First-principles data

formula  space group  case  method  remark  result
orthorhombic hafnium nickel germanide (HfNiGe₂)  Pmn2₁  under biaxial strain of -3% in the (100) plane  r2SCAN  -  volume 15.4 Å³/atom
orthorhombic zirconium tin oxide (ZrSnO₄)  Pmm2  -  r²SCAN50  doubtful: it includes the strain energy of another functional's geometry  energy relative to the I41md order -9.996 meV/atom